Simulation summary

Calculations on the Fe-Ni-Al compound FeNi6Al (P4/mmm, No. 123) with GGA-PBE yield an E_form of -0.26 eV/atom. Calculations on In2PAs (P3m1) with r2SCAN+D3(BJ) (remark: doubtful: it includes the strain energy of another functional's geometry) yield an E_form of -0.35 eV/atom. With PBE+D3(BJ), we obtain for InGa2B2As5 (I-4m2, No. 119) an E_form of 0.07 eV/atom. Experimentally, Pt2Si (I4/mmm) has a formation enthalpy of -213 kJ/mol (298 K). With PET-OMat-S (machine-learned potential), we obtain for Pt2Si (Pnnm) an E_form of -0.49 eV/atom. Calculations on InGa2P2As (Imm2, No. 44) with revPBE yield an E_form of -0.33 eV/atom. Calculations on IrPdSi2 (iridium palladium silicide) (Pmm2, No. 25) with r²SCAN yield an E_form of -0.49 eV/atom. With GGA-PBE, we obtain for Fe3CoB4 (iron cobalt boride) (Imm2, No. 44) an E_form of -0.38 eV/atom. With DFT-LDA, we obtain for Ca2MgH4As2O10 (P-1, No. 2) (remark: doubtful: it includes the strain energy of another functional's geometry) an E_form of -2.17 eV/atom.